Compound & System & Theory & Remark & Lowest principal value of the elastic dipole (positive if it expands the crystal) (charge +1, Fermi level at the valence band top) [eV] & Middle principal value of the elastic dipole (positive if it expands the crystal) (charge +1, Fermi level at the valence band top) [eV] & Highest principal value of the elastic dipole (positive if it expands the crystal) (charge +1, Fermi level at the valence band top) [eV] \\
\hline
4H-SiC & silicon-site phosphorus neighboring a native carbon interstitial, lowest-energy configuration for each charge state & r²SCAN & the spin is unsure; not checked against measurements & 8.4 & 8.9 & 28.8 \\
alpha-quartz SiO2 & silicon-site arsenic neighboring silicon-site carbon, lowest-energy configuration for each charge state & HSE & not checked against measurements & -8.7 & -6.7 & 0.9 \\